{"compound": "CaCu2S2", "space_group": "P-3m1", "method": "r2SCAN", "phonon cutoff frequency [cm⁻¹]": 351, "highest zone-center longitudinal optical phonon frequency [cm⁻¹]": 328, "mean vibrational frequency [cm⁻¹]": 176, "Debye temperature θ_D from the average phonon frequency [K]": 337, "width of the widest forbidden frequency range between phonon bands [cm⁻¹]": 12, "zero-point vibrational energy [meV/atom]": 32.7}
{"compound": "K2Li2TiS4", "space_group": "P42/mcm, no. 132", "method": "r2SCAN", "phonon cutoff frequency [cm⁻¹]": 512}
{"compound": "BaTiSe3", "space_group": "P63/mmc, no. 194", "method": "r²SCAN+rVV10", "remark": "has imaginary modes; may be too low, without LO-TO splitting", "phonon cutoff frequency [cm⁻¹]": 356}
{"compound": "antiferroelectric NaCN", "space_group": "Pmmn, no. 59", "method": "r2SCAN", "phonon cutoff frequency [cm⁻¹]": 2155, "highest zone-center longitudinal optical phonon frequency [cm⁻¹]": 2155, "mean vibrational frequency [cm⁻¹]": 387, "Debye temperature θ_D from the average phonon frequency [K]": 742, "width of the widest forbidden frequency range between phonon bands [cm⁻¹]": 1849, "zero-point vibrational energy [meV/atom]": 71.9}